HSE06 gives the (11-20) surface of PbCd2STe2 (space group No. 156) (7.0 Å thin film) a calculated band gap of 2.22 eV.

r²SCAN predicts that ordered CaCuP0.5As0.5 (space group No. 187) (remark: doubtful: the gap is so narrow that the bands may be crossed or inverted) has a calculated band gap of 0.02 eV.

HSEsol gives the (110) surface of Ta4Ru3Al (space group No. 123) (8.5 Å thin film) a calculated band gap of 0.00 eV.

B3PW91 gives ordered Mo0.25W0.75SSe (space group No. 6) a calculated band gap of 1.98 eV.

r²SCAN+SOC predicts that W2Al (space group P-3m1) has a calculated band gap of 0.00 eV.

SG4 gives the (110) surface of Ta3In (space group P4/mmm) (12.1 Å film) a calculated band gap of 0.00 eV.

HSEsol gives PdGa3Sn (space group No. 11) a calculated band gap of 0.00 eV.

r²SCAN+SOC predicts that the (100) surface of ordered Ta0.125Nb0.875 (space group No. 139) (4.6 Å thin film) has a calculated band gap of 0.00 eV.